DFT results

We ran r2SCAN+rVV10 on Rb3TlTe4 (space group Immm) and found that its average QTAIM charge of Rb is 0.79 e, its average QTAIM charge of Tl is 0.35 e and its average QTAIM charge of Te is -0.68 e.

We ran r²SCAN on Hf3Zr2In3 (space group Pmmm) and found that its Hf 5d electron count per atom (filled states) is 3.0, its occupied Hf 5d band centre relative to E<sub>F</sub> is -1.52 eV, its Zr 4d electron count per atom (filled states) is 3.2, its occupied Zr 4d band centre relative to E<sub>F</sub> is -1.47 eV, its In 5s electron count per atom (filled states) is 1.0 and its occupied In 5s band centre relative to E<sub>F</sub> is -6.20 eV.

When rhombohedral Bi2 Fe1 Na1 O6 (space group R3, No. 146) is calculated with r2SCAN+U, the volume is 13.5 Å³/atom.

We ran r²SCAN on Ni2NbAl (space group P63/mmc) and found that its volume is 13.4 Å³/atom.

When orthorhombic Au1 Cs1 S1 (space group Cmcm, No. 63) is calculated with r2SCAN+rVV10, the V<sub>zz</sub>(Cs) is -10.7 ×10²¹ V/m², the EFG asymmetry (Cs) is 0.77, the unsigned quadrupole coupling constant (QCC) of Cs is 0.884 MHz, the maximum cesium nuclear quadrupole resonance (NQR) frequency is 0.178 MHz, the V<sub>zz</sub>(S) is -12.1 ×10²¹ V/m² and the EFG asymmetry (S) is 0.23.

When MnPd2Ag (space group P4/mmm) is calculated with r²SCAN, the magnetization M is 1.15 μ_B/atom.

When ZnVP2O7 (space group P-1) is calculated with HSE, the maximum magnitude of the atomic-sphere moment μ(V) is 2.27 μB.

When orthorhombic Ag1 Cr1 O6 Se2 (space group Pna2<sub>1</sub>, No. 33) is calculated with r2SCAN+U, the electron DOS effective mass is 0.97 mₑ, the electron effective density of states (Nc) at 300 K is 2.4e+19 cm⁻³, the separation between the lowest conduction band and the next one of the same spin is 0.35 eV, the effective hole mass is 4.3 mₑ, the valence-band density-of-states effective mass is 3.7 mₑ and the effective density of states in the valence band at 300 K is 1.8e+20 cm⁻³.

When rhombohedral Br1 Cl3 Hg1 K2 (space group R-3m, No. 166) is calculated with r2SCAN+rVV10, the valence-band separation E<sub>v1</sub> − E<sub>v2</sub> is 0.00 eV.

We ran r²SCAN on InGa6Sn (space group Amm2) and found that its calculated density is 6.55 g/cm3.

We ran r²SCAN on orthorhombic Ca3 Fe1 N3 (space group Cmcm, No. 63) (remark: Some of its fitted couplings may be false, so none of these values can be relied on) and found that its Néel transition temperature is 40 K, its magnetic ordering temperature in the mean-field approximation is 79 K, its paramagnetic Curie temperature θ<sub>p</sub> is 7.9 K, its magnon bandwidth W is 36 meV, its largest spin-wave velocity is 4.4 km/s and its velocity of the slowest spin waves is 2.1 km/s.

We ran r²SCAN on YMgNi2Ga2 (space group P-3m1) and found that its unscreened intraband plasma energy is 5.15 eV, its smallest principal Drude plasma energy ħω_p is 3.52 eV, its lowest volume plasmon energy E<sub>p</sub> is 14.14 eV, its plasmonic quality factor −ε<sub>1</sub>/ε<sub>2</sub> at 633 nm is 0.61, its opaque-surface solar absorptance α<sub>sol</sub> is 37 % and its T<sub>lum</sub> (film thickness 10 nm) is 38 %.

We ran r²SCAN on monoclinic N1 S1 Sc4 Se2 (space group P2/m, No. 10) and found that its volume is 17.3 Å³/atom.

We ran r2SCAN+rVV10 on PbMo2O5(SeO3)2 (space group P-1) and found that its 11 component of the elastic stiffness tensor in Voigt notation is 61.2 GPa, its 12 component of the elastic stiffness tensor in Voigt notation is 18.2 GPa, its 13 component of the elastic stiffness tensor in Voigt notation is 26.6 GPa, its 22 component of the elastic stiffness tensor in Voigt notation is 134 GPa, its 23 component of the elastic stiffness tensor in Voigt notation is 45.9 GPa and its 33 component of the elastic stiffness tensor in Voigt notation is 73.1 GPa.

We ran r²SCAN on Sr2ZnRhO5 (space group Cmc21) and found that its average QTAIM charge of Sr is 1.59 e, its average QTAIM charge of Zn is 1.25 e, its average QTAIM charge of Rh is 1.48 e and its average QTAIM charge of O is -1.18 e.

We ran r²SCAN on Cr2C (space group Pnma) and found that its Cr–C nearest-neighbor distance is 1.95 Å.